{"compound": "corundum (Al2O3)", "system": "Ta_Al defect, charge -1, spin 3/2, about C3 symmetry, nucleus: Ta with 6 O at 2.11 to 2.16 Å, part of the defect and with the most spin", "method": "PBEsol on HSE06 geometries", "remark": "transition-metal guests' couplings missed their lab check; the orbital term is left out, and may be large; the isotropic part lacks core polarization", "¹⁸¹Ta anisotropic hyperfine parameter b (A∥ = a + 2b) [MHz]": 0.33}
{"compound": "monoclinic ZrO2", "system": "N_O–Ta_Zr complex, charge -1, spin 1/2, on the O site with 4 Zr at a mean 2.21 Å, about C1 symmetry, nucleus: Ta with 6 O at 2.06 to 2.26 Å and 1 N at 2.11 Å, part of the defect and with the most spin", "method": "PBEsol on HSE06 geometries", "remark": "transition-metal guests' couplings missed their lab check; the orbital term is left out, and may be large; the isotropic part lacks core polarization", "¹⁸¹Ta anisotropic hyperfine parameter b (A∥ = a + 2b) [MHz]": 50.0}
{"compound": "monoclinic HfO2", "space_group": "P21/c", "system": "Ca_Hf–Ta_Hf complex, charge 0, spin 1/2, about C1 symmetry, nucleus: Ta with 7 O at 1.87 to 2.24 Å, part of the defect, 3.85 Å from the atom with the most spin", "method": "HSE06 hybrid DFT", "remark": "transition-metal guests' couplings missed their lab check; this charge is never the stable one; the isotropic part lacks core polarization; in a test radical the isotropic part was over 25% off the all-electron value", "¹⁸¹Ta anisotropic hyperfine parameter b (A∥ = a + 2b) [MHz]": 0.12}